LAK on r2SCAN+rVV10 geometries predicts that 2H-MoSe2:Si (P63/mmc, [Si] = 6.7×10²⁰ cm⁻³, 2.08% of Se sites) (bulk layered structure, periodically repeated neutral impurities, r2SCAN+rVV10 lattice of the pure host, spin-orbit coupling not included) (remark: not checked against measurements) has an energy of the conduction-band valley at fractional position 0.25 along the K→H line relative to the conduction-band minimum, undoped host of 0.172 eV, a change upon doping in the energy offset from the CBM of the conduction valley at fractional position 0.25 on the path from K to H of -0.017 eV, an energy depth of the K valence valley under the valence band edge, undoped host of 0.315 eV and a doped-minus-undoped depth of the valence valley at K below the valence band edge of -0.109 eV.